Computed values

At the HISS level, K₂MgCl₂I₂ (space group I4/mmm, #139) shows a theoretical widest gap near the Fermi level of 5.274 eV and a theoretical gap between filled and empty levels of 5.274 eV.
At the MS2 level, a neutral Ca-on-Sr antisite in SrCaMgPSb (space group Cc) (30-atom cell) shows a theoretical widest gap near the Fermi level of 1.146 eV and a theoretical gap between filled and empty levels of 1.146 eV.
According to HSE06, a neutral scandium interstitial in ScGaO₃ (space group R3, #146) (cell size N_atoms = 40) has a theoretical widest gap near the Fermi level of 2.702 eV and a theoretical gap between filled and empty levels of 0.000 eV.
At the HSE06 level, a neutral gallium-site vacancy in Zn₃GaAlN₄ (space group Cc, #9) (cell size N_atoms = 36) shows a theoretical widest gap near the Fermi level of 0.716 eV, a theoretical gap between filled and empty levels of 0.678 eV, a net spin moment of the cell of 3 μB and a largest spin moment on one atom of 0.566 μB.